compound, space group, system, functional, remark, result
Al4P3As, "Pmm2, #25", -, r2SCAN+D4, -, computed widest band gap in the vicinity of the Fermi level 1.677 eV; computed HOMO-LUMO gap 1.677 eV
BC8 Si, -, "germanium substitutional, 1 in 64", HSE06 hybrid DFT, doubtful: it includes the strain energy of another functional's geometry, substitution energy E_sub 0.2 eV
PtNi3, "I4/mmm, #139", "neutral vacant platinum site, 32-atom cell, Ni-rich", DFT (PBEsol), -, E_f 1.9 eV
Ti3AlC, Pm-3m, "Ge substituting for C, 1 in 8", vdW-DF2, -, N(E) within ~0.4 eV of E_F 0.888 states/eV per atom
Ca4AuZn, P4/mmm, -, DFT (PBEsol), -, lowest ω_opt(Γ) (< 0 if imaginary) 41.83 cm^-1
Nb4Pt, C2/m, -, SOGGA, -, computed band gap E_g 0.0 eV
TlI3, "Pnma, #62", "(010) surface, 6.2 Å film", r2SCAN meta-GGA, -, ionization potential 6.4 eV
InGa4Al2As7, "R3m, #160", "neutral aluminum antisite on the arsenic site (site 1 of 7), 42-atom cell, from the pure elements", PET-OMat-S+D3(BJ) (machine-learned potential), -, E_f 2.3 eV
MgO8Cl2, "P21/c, #14", "neutral vacant oxygen site (site 4 of 4), 44-atom cell, from the pure elements", DFT (PBEsol), -, E_f 0.9 eV
RuCu3Al4, P4/mmm, "Si substituting for Al, 1 in 16", HSE06 hybrid DFT, -, N(E) within ~0.4 eV of E_F 0.259 states/eV per atom
Ti8NiIrCo2, I4/mmm, -, r2SCAN meta-GGA, -, N(E) within ~0.4 eV of E_F 0.728 states/eV per atom; spin polarization P close to the Fermi level 1.09 %; largest on-site spin moment 1.106 Bohr magnetons
InAl4As3Sb2, "Cm, #8", "neutral indium antisite on the arsenic site (site 2 of 3), 30-atom cell", HLE16, -, largest on-site spin moment 0.372 Bohr magnetons
Ti5VGa6, Immm, -, r2SCAN meta-GGA, -, average volume per atom 15 Å³/atom
BaGaAlTe4, "P4/nbm, #125", -, BEEF-vdW, -, average volume per atom 37 Å³/atom
SbSe2, "P-3m1, #164", "two-dimensional structure, 5 layers", DFT-LDA, -, N(E) within ~0.2 eV of E_F 0.569 states/eV per atom
GaS, "R-3m, #166", "molybdenum at the gallium position, 1 in 14", PET-OMat-S+D3(BJ) (machine-learned potential), -, substitution energy E_sub 2.8 eV